Simulation summary

At the HSE06@PBE level, GaAl3As4 (010) (space group #8) (6.0 Å film) shows an electron affinity of 4.2 eV.
At the HSE06@PBE level, BaSe2 (010) (space group #15) (9.6 Å film) shows an electron affinity of 3.1 eV.
According to PBE, the (001) surface of La2CdSnO6 (space group P21/c) (6.0 Å film) has an electron affinity of 3.1 eV.
According to PBEsol, a sheet of Al3GaTe4 has an electron affinity of 3.5 eV.